First-principles data

Task: estimate the GGA-PBE result for GaAl3PAs3 in Cm.
Answer: formation energy -0.48 eV atom⁻¹

Q: What does GGA-PBE give for Ir₂Pd₂GeSi in No. 156?
A: The formation energy is -0.32 eV atom⁻¹.

Task: estimate the GGA-PBE result for MnFeTi₄O₈ in No. 216 (remark: doubtful: it includes the strain energy of another functional's geometry).
Answer: formation energy -2.57 eV atom⁻¹

Q: What does r²SCAN give for Hf₃SiO₈ in No. 71?
A: The formation energy is -3.42 eV atom⁻¹.

Q: What does r2SCAN+rVV10 give for germania in No. 139 (remark: doubtful: it includes the strain energy of another functional's geometry)?
A: The formation energy is -1.68 eV atom⁻¹.
In experiments on GeO2 (hexagonal, P3121), the formation enthalpy is -551 kJ/mol (298 K).

Q: What does MACE-MPA-0 (machine-learned potential) give for Ag₃Al₄ in No. 160?
A: The formation energy is -0.04 eV atom⁻¹.

Task: estimate the r²SCAN result for Li18Si5Ge3 in P3m1 (remark: doubtful: it includes the strain energy of another functional's geometry).
Answer: formation energy -0.30 eV atom⁻¹

Q: What does LAK give for Pt₂Au in No. 15 (remark: doubtful: it includes the strain energy of another functional's geometry)?
A: The formation energy is 0.12 eV atom⁻¹.

Q: What does GGA-PBEsol give for Ge₂BiSbS₅ in No. 8?
A: The formation energy is -0.29 eV atom⁻¹.

Task: estimate the PBEsol+D3(BJ) result for Sb2Te3 in R-3m.
Answer: formation energy -0.11 eV atom⁻¹
In experiments on Sb2Te3 (R-3m), the formation enthalpy is -56.49 kJ/mol (273 K, metal solution calorimetry).

Task: estimate the PET-MAD-S 1.6 (machine-learned potential) result for Sc₃GaAlN₅ in No. 8.
Answer: formation energy -1.62 eV atom⁻¹

Q: What does DFT-LDA give for HfSnS4 in Pc (remark: doubtful: it includes the strain energy of another functional's geometry)?
A: The formation energy is -1.02 eV atom⁻¹.

Task: estimate the PET-OMAD-S+D3(BJ) (machine-learned potential) result for Hg₃Zn₃TeS₂Se₃ in No. 157.
Answer: formation energy -0.36 eV atom⁻¹

Q: What does GGA-PBE give for Sr₂TiRuO₆ in No. 87?
A: The formation energy is -2.50 eV atom⁻¹.

Task: estimate the SevenNet-0 (machine-learned potential) result for Hf₆In₅ in No. 194.
Answer: formation energy -0.13 eV atom⁻¹

Q: What does MACE-MPA-0 (machine-learned potential) give for Ta3Nb2VN6 in P3?
A: The formation energy is -0.98 eV atom⁻¹.